Calculated properties

1. Sc2Pt3Zn2 [C2/m]: r²SCAN states at Fermi level with spin-orbit coupling 0.40 per eV per atom, cohesive energy with spin-orbit coupling 4.73 eV/atom
2. rhombohedral Mg2Fe3Sb [R-3m, no. 166]: r²SCAN states at Fermi level with spin-orbit coupling 0.71 per eV per atom
3. rhombohedral Sc4Ir2Al [R-3m, no. 166]: r²SCAN states at Fermi level with spin-orbit coupling 0.52 per eV per atom, cohesive energy with spin-orbit coupling 5.46 eV/atom
4. orthorhombic Yb3Cu4Si4 [Immm, no. 71]: r²SCAN states at Fermi level with spin-orbit coupling 1.61 per eV per atom
5. hexagonal CePtSn [P-62m, no. 189]: r²SCAN states at Fermi level with spin-orbit coupling 0.39 per eV per atom
6. tetragonal Sr2Au3GaGe4 [P-4m2, no. 115]: r²SCAN states at Fermi level with spin-orbit coupling 0.24 per eV per atom
7. tetragonal Pt8In2P [P4/mmm, no. 123]: r²SCAN states at Fermi level with spin-orbit coupling 0.38 per eV per atom
8. tetragonal Sc2PtSi2 [P4/mbm, no. 127]: r²SCAN states at Fermi level with spin-orbit coupling 0.37 per eV per atom, cohesive energy with spin-orbit coupling 5.61 eV/atom